Calculated properties

- P-doped silica glass (PSG, atomic P/Si = 1/8, Si32P4O74 supercell), one NH3 molecule, at one cell's bottleneck, in a ring of 7 Si, 2 P and 9 O atoms, centred 2.32 Å from the nearest atom of the undisturbed glass, closest contact H to O 2.05 Å, at the transition state: r²SCAN+rVV10 (remark: the glass is a bond-switching model) molecular Bader charge 0.04 e, r_max (longest bond in the molecule) 1.020 Å, largest atomic displacement u_max (glass atoms only) 0.49 Å, distortion energy of the glass matrix 0.50 eV
- densified amorphous SiO2, one triplet O2 molecule, at one cell's bottleneck, in a ring of 8 Si and 8 O atoms, centred 1.65 Å from the nearest atom of the undisturbed glass, closest contact O to O 2.43 Å, at the transition state: r²SCAN+rVV10 (remark: the glass is a bond-switching model; the search can miss sites where the gas takes an electron or reacts) molecular Bader charge -0.06 e, fraction of the free-molecule spin retained on the molecule 0.97, intramolecular bond distance 1.225 Å, largest atomic displacement u_max (glass atoms only) 1.00 Å, distortion energy of the glass matrix 0.69 eV, residual strain energy after gas removal 0.08 eV